Calculated properties

1. GaCo2Nb2Sb [I-42d], (110) face, 6.1 Å thick: LDA theoretical band gap Eg 0.00 eV
2. MgCa2S3 [P-3m1], (11-20) face, 9.7 Å thick: PBEsol+D3(BJ) conduction band minimum below the vacuum level 2.46 eV
3. Cu2TaTiGe4 [P4mm], neutral Ta antisite on the Cu site, pure-element reservoirs, 32-atom supercell: AM05 (remark: doubtful: it includes the strain energy of another functional's geometry) formation energy 1.41 eV
4. La6As2SeS3 [C2/m], neutral S vacancy defect (site 1 of 2), cell size N_atoms = 36: LDA near-Fermi-level density of states (DOS, window half-width ≈ 0.4 eV) 0.448 states/eV per atom
5. Cu4Pt3 [R3], Ni substitutional on Cu (site 1 of 2), site fraction 1/16: r2SCAN+rVV10 near-Fermi-level density of states (DOS, window half-width ≈ 0.4 eV) 0.701 states/eV per atom
6. ZrTiSiGeTe2 [Pmm2]: PBEsol bulk modulus B 77 GPa
7. SnSr2Se4 [Ama2], P substitutional on Se (4-fold site), site fraction 1/16: PBEsol net spin magnetisation per cell 1 Bohr magnetons, maximum spin magnetic moment on a single atom 0.251 Bohr magnetons
8. double perovskite MoLa2LiO6, neutral La vacancy defect, cell size N_atoms = 40: r2SCAN net spin magnetisation per cell 1 Bohr magnetons, maximum spin magnetic moment on a single atom 0.495 Bohr magnetons
9. Cd2MgS3 [Immm], (001) face, 11.3 Å thick: HSE06 conduction band minimum below the vacuum level 4.43 eV
10. Sn2CdBeAs4 [I-4], Bi substitutional on Sn (site 2 of 2), site fraction 1/8: MS-B86bl theoretical electronic gap between occupied and empty levels 0.000 eV
11. Mo8Ta [I4/mmm], (110) face, 6.7 Å thick: HSE06 theoretical band gap Eg 0.00 eV
12. CdCa2SbBr3 [P4/mmm]: r2SCAN (remark: doubtful: the cell and its end members may not have kept one structure) mixing energy relative to Ca3SbBr3 and Cd3SbBr3 in the Pm-3m structure -15.17 meV atom⁻¹
13. Mo4TaTi [Cmmm], (010) face, 14.3 Å thick: HSE06 near-Fermi-level density of states (DOS, window half-width ≈ 0.2 eV) 0.912 states/eV per atom
14. NiPdK2H6 [P-3m1], neutral K interstitial, cell size N_atoms = 30: SG4 near-Fermi-level density of states (DOS, window half-width ≈ 0.4 eV) 0.122 states/eV per atom
15. PbIn2F4 [I4/mmm], ultrathin sheet, 3 monolayers: HSE06 theoretical band gap Eg 1.41 eV
16. Al2GaSb3 [Cc], (010) face, 13.0 Å thick: r2SCAN+D4 theoretical direct gap Eg,dir 1.280 eV